Simulation summary

We ran r²SCAN on Nb₅Ta₆ in C2/m, no. 12 and found that its real dielectric function ε1(633 nm) is -3.0 and its imaginary part of the dielectric function at 633 nm is 10.
We ran r²SCAN on HfPd₂Pt in I4/mmm, no. 139 and found that its real dielectric function ε1(633 nm) is 14 and its imaginary part of the dielectric function at 633 nm is 15.
When Ca₂IrZn₃ in R3̄m, no. 166 is calculated with r²SCAN, the real dielectric function ε1(633 nm) is -9.6 and the imaginary part of the dielectric function at 633 nm is 17.
When BaIrSnGe in P4/nmm is calculated with r²SCAN, the real dielectric function ε1(633 nm) is -5.4 and the imaginary part of the dielectric function at 633 nm is 15.
When PdZn₈ in I4/mmm, no. 139 is calculated with r²SCAN, the real dielectric function ε1(633 nm) is -23 and the imaginary part of the dielectric function at 633 nm is 22.
When Mg6PdCu2 in Immm is calculated with r²SCAN, the real dielectric function ε1(633 nm) is -22 and the imaginary part of the dielectric function at 633 nm is 13.
We ran r²SCAN on TiRhPdCu in F-43m and found that its real dielectric function ε1(633 nm) is 7.9 and its imaginary part of the dielectric function at 633 nm is 18.
When Cd₂HfIn in P4/mmm, no. 123 is calculated with r²SCAN, the real dielectric function ε1(633 nm) is 4.6 and the imaginary part of the dielectric function at 633 nm is 27.
When Al₅Sr₂Zn₁₂ in R3̄m, no. 166 is calculated with r²SCAN, the real dielectric function ε1(633 nm) is -20 and the imaginary part of the dielectric function at 633 nm is 42.
We ran r²SCAN on Mg₈Pt₂Si in Immm, no. 71 and found that its real dielectric function ε1(633 nm) is -4.6 and its imaginary part of the dielectric function at 633 nm is 17.
When CdEuMgTl in F4̄3m, no. 216 is calculated with r²SCAN, the real dielectric function ε1(633 nm) is -15 and the imaginary part of the dielectric function at 633 nm is 16.
We ran r²SCAN on La2IrPdSi4 in Amm2 and found that its real dielectric function ε1(633 nm) is 1.1 and its imaginary part of the dielectric function at 633 nm is 15.
When B₂Ir₂La₃N₃ in I4/mmm, no. 139 is calculated with r²SCAN, the real dielectric function ε1(633 nm) is 7.9 and the imaginary part of the dielectric function at 633 nm is 9.9.
We ran r²SCAN on Ta₅W in C2/m, no. 12 and found that its real dielectric function ε1(633 nm) is -1.1 and its imaginary part of the dielectric function at 633 nm is 12.
When FeO₈SnSr₄ in P4/mmm, no. 123 is calculated with r²SCAN+U, the real dielectric function ε1(633 nm) is 4.5 and the imaginary part of the dielectric function at 633 nm is 0.86.
We ran r²SCAN on Mo₃V₈ in C2/m, no. 12 and found that its real dielectric function ε1(633 nm) is -1.6 and its imaginary part of the dielectric function at 633 nm is 28.
We ran r²SCAN on MgTi₃ in P6̄m2, no. 187 and found that its real dielectric function ε1(633 nm) is -4.5 and its imaginary part of the dielectric function at 633 nm is 19.
When Sc6Si2AsSe3 in C2/m is calculated with r²SCAN, the real dielectric function ε1(633 nm) is 4.1 and the imaginary part of the dielectric function at 633 nm is 14.
When La5PtGa2 in Pbam is calculated with r²SCAN, the real dielectric function ε1(633 nm) is -5.9 and the imaginary part of the dielectric function at 633 nm is 20.
When CuNi₆Ti in P4/mmm, no. 123 is calculated with r²SCAN, the real dielectric function ε1(633 nm) is -10 and the imaginary part of the dielectric function at 633 nm is 38.
When Mg₂P₂Rh₅Si in P4/mbm, no. 127 is calculated with r²SCAN, the real dielectric function ε1(633 nm) is 1.3 and the imaginary part of the dielectric function at 633 nm is 14.
We ran r²SCAN on Co₃Ni₂ in P4/mmm, no. 123 and found that its real dielectric function ε1(633 nm) is -9.7 and its imaginary part of the dielectric function at 633 nm is 23.
We ran r²SCAN on ScPd4Al3 in R-3m and found that its real dielectric function ε1(633 nm) is -2.8 and its imaginary part of the dielectric function at 633 nm is 13.
We ran r²SCAN on La3Ni7Ag2 in R-3m and found that its real dielectric function ε1(633 nm) is -2.5 and its imaginary part of the dielectric function at 633 nm is 22.
We ran r²SCAN on ScCoSi2 in Pnma and found that its real dielectric function ε1(633 nm) is 13 and its imaginary part of the dielectric function at 633 nm is 28.
When Ca₂In₃Ni in Pmm2, no. 25 is calculated with r²SCAN, the real dielectric function ε1(633 nm) is -7.2 and the imaginary part of the dielectric function at 633 nm is 20.
When CuFe₄Ti₅ in P4/mmm, no. 123 is calculated with r²SCAN, the real dielectric function ε1(633 nm) is 7.1 and the imaginary part of the dielectric function at 633 nm is 26.
When Y6SnSb2Te3 in C2/m is calculated with r²SCAN+rVV10, the real dielectric function ε1(633 nm) is 7.3 and the imaginary part of the dielectric function at 633 nm is 8.4.
We ran r²SCAN on ordered Sc₃.₅Ga₁.₅N in Cmmm, no. 65 and found that its real dielectric function ε1(633 nm) is 6.3 and its imaginary part of the dielectric function at 633 nm is 22.
When NbRu₂V₃ in Cmmm, no. 65 is calculated with r²SCAN, the real dielectric function ε1(633 nm) is -0.97 and the imaginary part of the dielectric function at 633 nm is 39.
When Ge₄Pd₅Rh₄ in I4/m, no. 87 is calculated with r²SCAN, the real dielectric function ε1(633 nm) is -0.99 and the imaginary part of the dielectric function at 633 nm is 19.
When Ba2Zn15In2 in R-3m is calculated with r²SCAN, the real dielectric function ε1(633 nm) is -20 and the imaginary part of the dielectric function at 633 nm is 40.